Simulation summary

* α-cristobalite SiO2(101) with 4.9 single silanols per nm², band of the bend of OH bonded to Si (mixed with the Si-O stretch of OH bonded to Si; the lower in wavenumber of 2 such; 2 modes per cell) at the reacting site after the step Hf-O-H* + AlMe3 → Hf-O-AlMe2* + CH4 (earlier: HfCl4 binds at O-H and loses Cl as HCl, then H2O replaces the grafted group's Cl with OH, releasing HCl (three times)), 1.6 nm² cell: rev-vdW-DF2 (remark: such values missed their lab check in r2SCAN+rVV10; the product may have lower forms) harmonic wavenumber (intensity-weighted mean) 873 cm-1